Simulation summary

When a Si dangling bond (backed by three O) with P in place of the Si near the interface of SiO2 on Si(001) (model 2) (z = 2.6 Å into amorphous SiO2, with z = 0 at interface 1) is calculated with HISS (remark: one site in one model; not checked against measurements), the passivation reaction energy (negative if exothermic) exchanging atoms with black P and Si (Fermi level at mid-gap of Si) is 0.52 eV.